rMS-RPBEl predicts that LaWO4 in C2/c, monoclinic (under biaxial strain of +1% in the (010) plane) has a computed band gap of 0.0 eV.